Simulation summary

* Y3CoZn2 (P4/mmm), at 1 GPa: r2SCAN meta-GGA (remark: doubtful: the average over energy may be far from the value at the Fermi level itself, and can even change the other way) density of states within about 0.2 eV of the Fermi level 0.633 states/eV per atom
* FeBi2TiO6 (R3, no. 146): MACE-MPA-0 (machine-learned potential) bulk modulus 93 GPa